Calculated properties

compound	symmetry	system	method	remark	result
Si2H6 adsorbed on bare Ru(0001)	-	coverage 0.99 per nm², reacted: split into Si2H2 (on Ru) and 4 × H (on Ru), 4 Si-H bonds opened	r²SCAN+rVV10	-	d<sub>min</sub>(Si_ads-Ru_surf) 2.33 Å; d<sub>min</sub>(H_ads-Ru_surf) 1.67 Å
amorphous GaZnO_x (Ga/Zn = 1/2)	-	O atom (bonded to 1 Ga and 3 Zn; 3.92 Å from the defect) at an O vacancy holding one H (charge +1; as H on metal; the missing O was bonded to 2 Ga and 1 Zn; nearest metals Ga at 1.7 Å, Zn at 2.9 Å, Ga at 3.0 Å, Zn at 3.4 Å and Zn at 3.4 Å)	r2SCAN meta-GGA	such values missed their lab check; a learned potential made the glass	¹⁷O quadrupole coupling C_Q (eQV_zz/h) -2.70 MHz; quadrupolar asymmetry 0.72
hydroxylated monoclinic HfO2(-111), with 2.3 terminal OH and 2.3 bridging OH per nm²	-	reaction HfCl4 → HfCl3* + Cl*, 1.31 nm² cell	HSE06-D3(BJ)//r²SCAN+rVV10	r2SCAN+rVV10 missed its lab check on barriers; a higher saddle may lie on the way; other bonds change too	reaction barrier from the adsorbed state 0.35 eV; saddle-point energy relative to the isolated reactants -2.88 eV
amorphous 3:1:1 indium-gallium-zinc oxide	-	In atom (bonded to 5 O; to 6 O without the defect; 2.50 Å from the defect) at an O vacancy holding one H (charge +1; as H on metal; the missing O was bonded to 3 In and 1 Ga; nearest metals Ga at 2.0 Å, In at 2.3 Å, In at 2.4 Å, In at 2.5 Å and In at 2.9 Å)	HSE06 on r²SCAN geometries	such values missed their lab check, which had only other elements; a learned potential made the glass	¹¹⁵In NMR quadrupolar coupling parameter C_Q -208 MHz
copper (Cu)	Fm-3m	(111) cleavage through a layer of substitutional Zr on Cu sites, Zr areal density 4.52 nm⁻², i.e. 1 per 4 in-plane primitive cells, uncharged cell, interlayer spacing 2.06 Å at the cut	r2SCAN meta-GGA	this method missed its lab check	segregation energy per Zr atom from the bulk to the relaxed fracture surface (negative for an embrittler) -0.92 eV; relative change in relaxed work of separation with respect to the pure crystal -21.3 %
aluminium (Al)	-	-	r2SCAN meta-GGA	not checked against measurements	areal ballistic conductance for transport normal to the (001) plane 1.47 ×10¹⁵ S/m²; areal ballistic conductance for transport normal to the (110) plane 1.37 ×10¹⁵ S/m²; areal ballistic conductance for transport normal to the (111) plane 1.40 ×10¹⁵ S/m²; orientation-averaged ballistic conductance per unit area 1.41 ×10¹⁵ S/m²
one HCl molecule interacting with a free-standing graphene sheet with a naphthalene-shaped ten-atom vacancy whose 8 edge atoms are each bonded to one H atom	-	translocation transition state	r²SCAN+rVV10	within the noise	5th highest harmonic frequency from the guest-only partial Hessian 89 1/cm; frozen-sheet imaginary wave number ν̃‡ along the reaction coordinate 67 1/cm
SiCl<sub>3</sub>I adsorbate on the silicon-terminated (112) face of tetragonal-phase WSi<sub>2</sub>	-	-	RPBE//rev-vdW-DF2	the same calculation in rev-vdW-DF2 missed its lab check	adsorption energy, with more negative values meaning stronger binding 0.24 eV; ΔE<sub>f</sub> [HCl(g)/SiH<sub>4</sub>(g)/HI(g)/H<sub>2</sub>(g) reference] -2.38 eV
amorphous InGaZnO4 of low density (5.24 g/cm³)	-	In atom (bonded to 5 O at 2.08 to 2.25 Å), defect-free, quenched sample 7	HSE06 on r²SCAN geometries	such values missed their lab check, which had only other elements; a learned potential made the glass	¹¹⁵In NMR quadrupolar coupling parameter C_Q 235 MHz
intermediate formed when AlCl3 undergoes gas-phase ligand exchange with Al(CH3)3 to yield Al(CH3)Cl2 and Al(CH3)2Cl	-	singlet, both breaking and forming bonds present	PW6B95-D3(BJ)//ωB97X-D3(BJ)	not checked against measurements	enthalpy at 298 K with respect to the infinitely separated reactants -129.4 kJ mol⁻¹
gas-phase reaction HfMe(OMe)3 → Hf(OMe)3 + Me	-	-	a collision-limit estimate on CCSD(T)//PBE0-D3(BJ)	not checked against measurements	log₁₀ of the upper-bound high-pressure-limit rate coefficient in s⁻¹ at 200 °C -15.3; log₁₀ of the upper-bound high-pressure-limit rate coefficient in s⁻¹ at 300 °C -9.2; log₁₀ of the upper-bound high-pressure-limit rate coefficient in s⁻¹ at 400 °C -4.9
gaseous BiH2⁻	-	anion of: bismuth dihydride	ωB97M-V//ωB97X-D3(BJ)	-	spin degeneracy of the electronic ground state 1
acid attack by aqueous H<sub>3</sub>O⁺ on the silicon nitride model cluster Si(NH<sub>2</sub>)<sub>2</sub>(OH)-NHSiH<sub>3</sub> with hydrolysis of its Si–N bond	-	explicit solvation by 3 further H2O, 1 mol dm⁻³ etchant, by an associative mechanism	r²SCAN-D4/SMD//B3LYP-D4	this method missed its lab check; the change with temperature is unreliable; probably overstates the barrier, as another protonated group would leave first; ωB97M-V's Si-N barriers are far below those from measured etch rates	log10 k (Eyring, per bond, k in s⁻¹, 80 °C, 1 M etchant) 5.5; log10 k (Eyring, per bond, k in s⁻¹, 160 °C, 1 M etchant) 6.8
gaseous MoCp2(NH2)⁺	-	singlet, cation of: amidobis(cyclopentadienyl)molybdenum	ωB97X-D3(BJ)	-	smallest molybdenum–carbon internuclear separation (central atom to ligand) 2.266 Å; largest Mo–C separation between centre and ligand 2.329 Å; d(Mo–N) 1.931 Å; Cp–Mo–Cp bond angle 141 degrees; Cp(centroid)–Mo–N angle 109 degrees
amorphous InZnO_x (In/Zn = 1/2)	-	O atom (bonded to 1 In and 3 Zn; 3.44 Å from the defect) at an O vacancy (charge +2; the missing O was bonded to 4 In; nearest metals In at 2.1 Å, In at 2.2 Å, In at 2.4 Å, In at 2.8 Å and Zn at 3.0 Å)	r2SCAN meta-GGA	such values missed their lab check; a learned potential made the glass; includes a lasting rearrangement of the glass	¹⁷O quadrupole coupling C_Q (eQV_zz/h) 3.38 MHz; quadrupolar asymmetry 0.42
AlH2(EtCp) adsorbed on Al/Ni-terminated NiAl(110)	-	-	detailed balance with unit sticking on rev-vdW-DF2	this method missed its lab check on binding energies; some starts fell apart, so it may be short-lived	log10 k<sub>des</sub> (s⁻¹) at 200 °C -6.0; log10 k<sub>des</sub> (s⁻¹) at 300 °C -1.9; log10 k<sub>des</sub> (s⁻¹) at 400 °C 0.9
amorphous SiO2 with 4.1 OH per nm²	-	reaction C11H19O2* + H2 → Hthd + H* at a full inhibitor layer of 2,2,6,6-tetramethyl-3,5-heptanedione (enol) (bound by Hthd + OH* → C11H19O2* + H2O; 1.4 per nm²), 1.45 nm² cell, gas at 10 Pa	transition-state theory on r²SCAN+rVV10	this method missed its lab check on layers' densities and losses; one patch of a glass that a learned potential made; the loss may only thin the layer; the reference surface relaxed to a lower form; the slab has a lower form	log10 of the net rate per site in s⁻¹ at 150 °C, ignoring competing reactions -20.8; log10 of the net rate per site in s⁻¹ at 250 °C, ignoring competing reactions -16.4; log10 of the net rate per site in s⁻¹ at 350 °C, ignoring competing reactions -13.4; log10 of the net rate per site in s⁻¹ at 450 °C, ignoring competing reactions -11.2
gaseous AsI	-	-	PBE0-D3(BJ)	-	molecular dipole moment 0.66 D; HOMO level -6.55 eV; calculated HOMO-LUMO separation 3.51 eV; ZPE 1.6 kJ mol⁻¹; standard entropy S° at 298 K 266 J/(mol K); calculated harmonic wavenumber of the strongest IR absorption band 261 1/cm
isolated neutral Ar–Co atom pair	-	lowest state found, referenced to the free atoms	scalar-relativistic MP2	not checked against measurements; less sure, as one determinant describes the pair poorly	interatomic potential at 0.3 Å 3742.3 eV; interatomic potential at 1.4 Å 11.21 eV; interatomic potential at 1.6 Å 5.285 eV; interatomic potential at 2.4 Å 0.227 eV
rutile TiO<sub>2</sub> supercell (8 formula units) with 1 Zr substituting for Ti	-	epitaxial (001) film, -2% misfit strain, C2/m phase, ideal rutile frame with a ≤ b	PBEsol on r²SCAN+rVV10 geometries	this method missed its lab check	ε<sub>∞</sub> along a 7.10; high-frequency dielectric constant along b 7.10; optical dielectric constant along the c axis 8.14
isolated neutral Zn–Zr atom pair	-	lowest-energy electronic solution found, head-on encounter, energy as E<sub>CM</sub>	scalar-relativistic CCSD(T)	not checked against measurements	apsis of the collision at 1 eV 2.224 Å; apsis of the collision at 30 eV 1.353 Å; apsis of the collision at 100 eV 1.059 Å; apsis of the collision at 300 eV 0.819 Å; apsis of the collision at 1000 eV 0.608 Å; apsis of the collision at 3000 eV 0.4273 Å
amorphous organosilicate dielectric (SiCOH) averaging 0.67 methyl groups per silicon atom (simulated as Si<sub>27</sub>C<sub>18</sub>O<sub>45</sub>H<sub>54</sub>)	-	one CO2 molecule, at the bottleneck of one simulation cell, centered 1.99 Å from the nearest atom of the unperturbed glass, shortest guest–host contact O···H 2.29 Å	r²SCAN on r²SCAN+rVV10 geometries	not checked against measurements; the glass is a bond-switching model; one of the path's saddles is unconfirmed, so the barrier may be too low; a lower path may be missing	E<sub>TS</sub> − E<sub>gas</sub> for permeation (TS: highest point of the easiest path through the glass, gas: free-gas reference state) 0.26 eV; activation energy for diffusion, from the most stable site to the top of the easiest path through the glass 0.36 eV
TiSi2	Cmcm	Ti on Si's site paired with interstitial Si, lowest such form found	r²SCAN + dilute-defect thermodynamics	not checked against measurements	Arrhenius formation energy at 300 °C at exact stoichiometry 5.86 eV; effective formation energy at 300 °C with 0.2 at.% excess Si 6.76 eV; effective formation energy at 300 °C with 0.2 at.% excess Ti 4.19 eV
loss of GeH<sub>3</sub> from gas-phase Sn(GeH<sub>3</sub>)Cl<sub>3</sub>⁺ to form SnCl<sub>3</sub>⁺	-	-	ωB97M-V//ωB97X-D3(BJ)	not checked against measurements	0 K dissociation energy 1.49 eV
hydroxylated α-Al<sub>2</sub>O<sub>3</sub> (0001) facet with bridge-bonded OH at a surface concentration of 15.3/nm²	-	Si atom (bonded to 4 F, and to O of the surface) of intact adsorbed SiF4, surface coverage 0.73 nm⁻²	HSE06 ΔSCF on r²SCAN+rVV10 geometries	not checked against measurements; a bond of the surface opens	E<sub>B</sub>(Si 2p3/2) − E<sub>B</sub>(Si 2p3/2 of Si bonded to 4 F in gas-phase SiF<sub>4</sub>) -3.57 eV
4H-SiC	P63mc	Mn on C's site, 4H polytype, quasi-cubic (k) C site, charge +2, 3 unpaired electrons, Mn relaxed off the site, like an interstitial beside a vacancy, no free-carrier scattering, averaged over directions	HSE06 (partly with r²SCAN force constants) + T-matrix and Boltzmann transport	the same calculation in r2SCAN missed its lab check on dopants that give free carriers; the defect's scattering is probably a little low; leaves out scattering by the defect's spin or reorientation; rough, as it's largely extrapolated to long waves; from a small supercell, whose images affect the defect strongly	κ<sub>lat</sub>(300 K) at a defect concentration of 1×10²¹ cm⁻³ 59.0 W/m·K
gas-phase reaction MoOF4 + SiH(OSiH3)3 → MoO(Si(OSiH3)3)F3 + HF	-	second reactant: a molecular model of a hydride; surface modeled: silica	transition-state theory with Eckart tunneling on ωB97M-V//ωB97X-D3(BJ)	not checked against measurements; another of the model's groups binds in the highest saddle, which may lie too low	log10 of the high-pressure-limit rate constant (cm³ molecule⁻¹ s⁻¹) at 100 °C -38.6; log10 of the high-pressure-limit rate constant (cm³ molecule⁻¹ s⁻¹) at 200 °C -33.7; log10 of the high-pressure-limit rate constant (cm³ molecule⁻¹ s⁻¹) at 300 °C -30.5; log10 of the high-pressure-limit rate constant (cm³ molecule⁻¹ s⁻¹) at 400 °C -28.1
2H-WS2 (P63/mmc) with As on 6.25% of the S sites (2.3×10²¹ cm⁻³)	-	bulk layered crystal, periodic array of neutral dopants, at the undoped r2SCAN+rVV10 lattice, no spin-orbit coupling	TASK on r²SCAN+rVV10 geometries	not checked against measurements	doping-induced valence band edge shift (aligned at the host cores) 0.230 eV; fraction of spectral weight preserved at the valence band edge 93 %; As character at the top of the valence band 5.9 %; host-core-aligned shift of the conduction band minimum (CBM) with doping 0.042 eV; spectral weight P<sub>Km</sub>(k) of the conduction band edge state 92 %; proportion of the CBM wavefunction residing on As 0.6 %
β-Si<sub>3</sub>N<sub>4</sub>(0001) with 6.0 surface NH<sub>2</sub> and 6.0 surface NH species per square nanometre	-	reaction N-H* + Mo(NtBu)2(NMe2)2 → N-Mo(NtBu)2(NMe2)* + HNMe2 (first ligand exchange), 1.50 nm² supercell	ωB97M-V//r²SCAN+rVV10	not checked against measurements	E<sub>ads</sub> before reaction (negative = bound) -0.85 eV; net reaction energy including product desorption, from separated reactants to separated products -0.79 eV; energy change from separated reactants to products still adsorbed on the surface -0.65 eV
additional copper atom in the amorphous HfO<sub>2</sub> matrix	-	mean over the most stable site of each cell	PBEsol on r²SCAN geometries	not checked against measurements; a learned potential made the glass	double donor level (2+/+) above E<sub>v</sub> 1.02 eV
rutile tin(IV) oxide	-	substitutional Fe impurity at the Sn site (FeSn), charge 0, spin 2, about D2h symmetry, nucleus: Sn with 6 O at 2.04 to 2.08 Å, 3.7 Å from the atom with the most spin, mean of 4 alike	HSE06 hybrid DFT	-	Voronoi spin population of the atom 0.002 electrons; N<sub>s</sub>↑ − N<sub>s</sub>↓ in the atom's PAW sphere 0.001 electrons; local p-channel spin population (PAW-sphere projection) 0.001 electrons; d-projected spin magnetization within the atom's PAW sphere 0.002 electrons; f-orbital spin population in the atom's PAW sphere 0.001 electrons
gas-phase reaction Ge(OiPr)4 + NH3 → Ge(NH2)(OiPr)3 + iPrOH	-	-	transition-state theory on ωB97M-V//PBE0-D3(BJ)	not checked against measurements; the barrier from the reactants' complex may be much higher	lg(k′/s⁻¹) at 200 °C and 100 Pa coreactant partial pressure, pseudo-first-order -6.8; lg(k′/s⁻¹) at 300 °C and 100 Pa coreactant partial pressure, pseudo-first-order -5.2; lg(k′/s⁻¹) at 400 °C and 100 Pa coreactant partial pressure, pseudo-first-order -4.2